DFT results

Within PET-OMAD-S (machine-learned potential), cubic Ti$_3$AlB (space group Pm$\bar{3}$m, cubic) is found to have a ΔH$_f$ of -0.40 eV atom⁻¹.
rhombohedral HfTaVC$_2$ (space group R3m, rhombohedral) was studied in DFT-r2SCAN, where its ΔH$_f$ equals -0.69 eV atom⁻¹.
Within DFT-PBEsol, L12 HfIr$_3$ is found to have a ΔH$_f$ of -0.77 eV atom⁻¹.
Within PET-MAD-S 1.6 (machine-learned potential), TaWNb2 (space group Fm-3m) is found to have a ΔH$_f$ of -0.02 eV atom⁻¹.